Simulation summary

Crystal; Symmetry; Functional; Unit-cell parameter a [Å]; Lattice parameter b [Å]; Lattice parameter c [Å]; β (conventional cell) [°]
ordered GeS0.4Te0.6; Cm, monoclinic; PBEsol; 7.203; 4.020; 16.34; 97.30